Simulation summary

A sheet of PbO (P63mc) (2 layers) was studied in rVV10 (remark: doubtful), where its electron affinity equals 2.63 eV.
Within HSE06, the double perovskite MgLa₂RhO₆(010) surface (11.2 Å thick) (remark: doubtful: this k-mesh is coarse for a metal) is found to have an electron affinity of 4.74 eV.
the K₂MnCl₄Br₂(101) surface (No. 139) (17.0 Å thick) was studied in HISS, where its electron affinity equals 6.00 eV.
Within N12-SX, the Rb₂TiBr₄I₂(010) surface (No. 12) (15.0 Å thick) is found to have an electron affinity of 4.23 eV.
the SrHOBr(010) surface (No. 12) (8.5 Å thick) was studied in HSE06, where its electron affinity equals 1.49 eV.
the AgBS₂(001) surface (No. 15) (6.9 Å thick) was studied in HSE06, where its electron affinity equals 3.28 eV.
A free-standing 2D crystal of HfZrSSe₃ (No. 8) (2 ML) was studied in LDA, where its electron affinity equals 5.42 eV.
the GaAl₄N₂P₃(100) surface (No. 119) (5.4 Å thick) was studied in HSE06, where its electron affinity equals 4.60 eV.
the InGaO₂(112̄0) surface (No. 166) (6.0 Å thick) was studied in HSE06, where its electron affinity equals 4.30 eV.
The (001) surface of RhBiSe (P213) (12.6 Å film) was studied in vdW-DF-cx, where its electron affinity equals 4.48 eV.
the Tl₂HgGeTe₄(100) surface (No. 121) (4.2 Å thick) was studied in AM05, where its electron affinity equals 4.22 eV.
Within vdW-DF3-opt2, the Hg₃Zn₂Te₅(100) surface (No. 5) (10.0 Å thick) is found to have an electron affinity of 4.31 eV.